DFT results

| crystal | space group | system | functional | result |
|---|---|---|---|---|
| orthorhombic TlOBr | Pmmn | - | vdW-DF3-opt2 | calculated smallest direct bandgap minus fundamental bandgap of an isolated layer 0.05 eV; ionisation energy of a free-standing layer 7.30 eV; work function difference ΔΦ between the two faces of a free-standing layer 0.00 eV; calculated band gap increase from bulk to freestanding monolayer 0.51 eV; net magnetic moment per unit area of a freestanding monolayer 0 μB per nm² |
| half-Heusler SnInLi | - | - | HISS | calculated E_g (HISS) 0.29 eV; calculated HISS minimum direct gap minus fundamental gap 0.07 eV |
| Lu2Ni2Pb | Immm | - | DFT-r2SCAN | K_0 96 GPa |
| Pb4CuO5 | P21/m | - | DFT-r2SCAN | theoretical density 7.85 g cm⁻³; energy above the convex hull of competing phases 37 meV per atom; atomisation energy per atom 4.05 eV per atom |
| Ca2HfO4 | Pbam | - | r2SCAN+rVV10 | magnetization M 0.00 Bohr magnetons per atom |
| monoclinic NaFe2O3 (sodium iron oxide) | P2_1/m | - | r2SCAN+U | formation enthalpy -1.66 eV per atom |
| hexagonal dipotassium peroxide (KO) | P-62m | - | DFT-PBE | magnetization M 0.00 Bohr magnetons per atom |
| MnMgO3 ilmenite | - | - | r2SCAN+rVV10 | average volume per atom 9.5 A^3/atom |
| Lu2Zr3O9 | P1 | - | DFT-r2SCAN | formation enthalpy -3.77 eV per atom |
| tetragonal TiCuAs (titanium copper arsenide) | P4/nmm | - | DFT-r2SCAN | average volume per atom 14.4 A^3/atom |
| cubic Y2Rh6B (yttrium rhodium boride) | Fm-3m | - | DFT-PBE | calculated energy gap 0.00 eV |
| trigonal PaPtSi (protactinium platinum silicide) | P3m1 | - | DFT-r2SCAN | formation enthalpy -1.06 eV per atom |
| orthorhombic MnVI4 (manganese vanadium iodide) | Imma | - | r2SCAN+rVV10 | largest atom-resolved magnetic moment 4.54 Bohr magnetons; magnetic polarization J 0.00 T; energy gain of the FM state over the most stable alternative spin configuration -8 meV per magnetic atom |
| tetragonal TlAlTe2 (thallium aluminum telluride) | I-42d | - | DFT-HSE06 | calculated smallest direct gap 2.39 eV |
| tetragonal Ta3Co2 intermetallic | P4/mbm | - | DFT-r2SCAN | average volume per atom 15.0 A^3/atom |
| cubic Cs2BaCdF6 (cesium barium cadmium fluoride) | Fm-3m | NSP calculation | DFT-r2SCAN | shear modulus μ 15 GPa; E-modulus 41 GPa |
| cubic BaSnO3 | Pm-3m | - | HSEsol | magnetization M 0.00 Bohr magnetons per atom |
| monoclinic CoV2O5H | Cc | - | DFT-r2SCAN | theoretical density 4.74 g cm⁻³; energy above the convex hull of competing phases 53 meV per atom; atomisation energy per atom 5.43 eV per atom |
| HgZrF6 | I4122 | - | DFT-r2SCAN | energy above the convex hull of competing phases 49 meV per atom |
| tetragonal Tl3Fe4F13 (thallium iron fluoride) | I4/mmm | - | DFT-r2SCAN | total DOS at the Fermi energy 0.815 per eV per atom |
| rhombohedral Cs5Pb2F9 (cesium lead fluoride) | R32 | - | DFT-HSE06 | calculated smallest direct gap 4.98 eV |
| monoclinic Ba5Te3I4 | C2/m | - | DFT-HSE06 | calculated energy gap 2.61 eV |
| monoclinic CdFeF4 (cadmium iron fluoride) | P2_1/c | - | r2SCAN+U | largest atom-resolved magnetic moment 3.47 Bohr magnetons; magnetic polarization J 0.00 T; energy gain of the FM state over the most stable alternative spin configuration -10.8 meV per magnetic atom |
| hexagonal CsMn4As3 (cesium manganese arsenide) | P6_3/mmc | - | r2SCAN+rVV10 | calculated energy gap 0.12 eV |